Simulation summary

crystal, symmetry, case, functional, remark, specific surface energy [J m⁻²], measured
L11 NiCu, R-3m, "(10-10) surface, 3.5 Å film", EAM (force field), -, 1.87, -
(100) GaHf2Si surface, Pmn2_1, 7.4 Å film, PBEsol, -, 2.12, -
(001) sodium tetrahydridoborate surface, P4_2/nmc, 11.6 Å film, PBEsol, -, 0.16, -
(100) Ni3Te2 surface, P2_1/m, 12.2 Å film, WC, doubtful: it includes the strain energy of another functional's geometry, 0.38, -
(10-10) alpha-beryllium monoxide surface, -, 4.7 Å film, PBE, doubtful: it includes the strain energy of another functional's geometry, 1.79, -
(010) Mo5Ta surface, Cmmm, 6.7 Å film, EAM (force field), -, 2.08, -
(110) bcc indium metal surface, -, 15.7 Å film, PBEsol, -, 0.44, In (I4/mmm): mean surface energy 0.63 J/m² (generally measured just below melting point)
Mg3ZnS4, P4/mmm, "(110) surface, 7.6 Å film", RPBE, doubtful: it includes the strain energy of another functional's geometry, 0.28, -
(11-20) AlCo2 surface, P-3m1, 4.0 Å film, r²SCAN, doubtful: it includes the strain energy of another functional's geometry, 2.25, -
(11-20) BeNaAs surface, P6_3/mmc, 5.7 Å film, SCAN, doubtful: it includes the strain energy of another functional's geometry, 0.96, -
(001) zinc metasilicate surface, C2/m, 11.0 Å film, LDA, doubtful: it includes the strain energy of another functional's geometry, 1.09, -
(11-20) GaScMgO4 surface, R3m, 8.2 Å film, MACE-MPA-0 (machine-learned potential), -, 1.10, -
(10-10) NbTa2C3 surface, P-3m1, 5.4 Å film, LDA, doubtful: it includes the strain energy of another functional's geometry, 3.96, -
(100) Al2InAs3 surface, I-4m2, 6.1 Å film, revPBE, doubtful: it includes the strain energy of another functional's geometry, 0.59, -
Ni3Ga4, C2/m, "(001) surface, 13.7 Å film", PBEsol, -, 1.35, -
rutile SnO2, P42/mnm, "(001) surface, 9.7 Å film", r2SCAN+rVV10, doubtful: it includes the strain energy of another functional's geometry, 2.39, -
(100) AlB2N3 surface, Imm2, 8.2 Å film, LDA, doubtful: it includes the strain energy of another functional's geometry, 2.12, -
(001) Ru2ThB2 surface, Fddd, 7.5 Å film, r2SCAN+SOC, doubtful: it includes the strain energy of another functional's geometry, 2.31, -
Cd3HgS2Se2, Cm, "(010) surface, 6.5 Å film", PBE, -, 0.25, -
(100) Nb2Ta2TiN5 surface, C2/m, 3.5 Å film, PBEsol, -, 1.93, -
(0001) corundum-type indium sesquioxide surface, -, 4.9 Å film, MACE-MPA-0 (machine-learned potential), -, 1.15, -
(110) Co3Mn surface, P4/mmm, 7.9 Å film, PBEsol, -, 2.58, -
(11-20) hexagonal cadmium(II) telluride surface, -, 11.7 Å film, RPBE+D3, doubtful: it includes the strain energy of another functional's geometry, 0.25, -
(110) rocksalt strontium monoxide surface, -, 3.6 Å film, SevenNet-0+D3(BJ) (machine-learned potential), -, 1.05, -
(010) InAl5N6 surface, C2/m, 13.3 Å film, PBE, doubtful: it includes the strain energy of another functional's geometry, 3.18, -
(11-20) VNbN2 surface, P-6m2, 4.3 Å film, PBE, -, 2.80, -
NbPS, Immm, "(001) surface, 18.0 Å film", LDA, doubtful: it includes the strain energy of another functional's geometry, 1.56, -
(010) VTiSi4 surface, Amm2, 5.1 Å film, MACE-MPA-0 (machine-learned potential), -, 1.91, -
(110) SnSSe surface, Imma, 8.0 Å film, PET-MAD-S 1.6 (machine-learned potential), -, 0.35, -
(11-20) Zn2Cd2S3Te surface, P3m1, 8.1 Å film, r²SCAN, doubtful: it includes the strain energy of another functional's geometry, 0.18, -
(0001) trilithium bismuthide surface, P6_3/mmc, 12.7 Å film, PBE, doubtful: it includes the strain energy of another functional's geometry, 0.32, -
(001) scheelite-type lead(II) tungstate surface, -, 11.9 Å film, PBE, doubtful: it includes the strain energy of another functional's geometry, 0.27, -